DFT results

[r²SCAN ΔSCF on r²SCAN+rVV10 geometries] amorphous SiO2 (OSiMe3: 2.1 nm⁻², OH: 2.1 nm⁻²), O atom (in O3; bonded to 2 O) of reacted O3 (turned into CH3O3 (with CH3 from the slab, on Si)), coverage 0.69 per nm² (remark: its lab check passed, but had no case like this; one small patch, and a learned potential made the glass; the surface is metastable, as it has a lower form; other products may be lower; less sure, as electrons probably drifted into a level that the hole pulls down): E_B(O 1s) (adsorbate-free surface E_vac = 0, calibrated to one experimental line) = 539.62 eV, ΔBE(O 1s) vs. the substrate peak = 2.04 eV, final-state (screening) contribution to the O 1s binding energy shift from the substrate line = -0.40 eV
[r²SCAN ΔSCF on r²SCAN+rVV10 geometries] hydroxylated (-111) surface of monoclinic HfO2 (2.3 terminal OH/nm², 2.3 bridging OH/nm², 2.3 H2O/nm²), surface O atom (bonded to H and Hf, and to Si of the adsorbate; accepting an H bond from O, donating an H bond to Cl; 0.1 Å above the adsorbate-free surface's top heavy atom) beside reacted Si2Cl6 (split into Cl4Si2 (on O) and 2 × Cl (on Hf)), coverage 0.76 per nm² (remark: its lab check passed, but had no case like this; other products may be lower): E_B(O 1s) (adsorbate-free surface E_vac = 0, calibrated to one experimental line) = 537.32 eV, ΔBE(O 1s) vs. the substrate peak = 2.58 eV, initial-state contribution to the O 1s core-level shift relative to the substrate peak = 1.53 eV, final-state (screening) contribution to the O 1s binding energy shift from the substrate line = 1.05 eV